Within HSE06 hybrid DFT, the (11-20) surface of LaFeO3 in R-3c (5.4 Å film) (remark: doubtful: it includes the strain energy of another functional's geometry) is found to have a surface energy per unit area of 0.77 J/m^2.
A (110)-oriented surface of Au2GeBi2 in P-1 (film thickness 7.7 Å) was studied in MACE-MPA-0 (machine-learned potential), where its surface energy per unit area equals 0.30 J/m^2.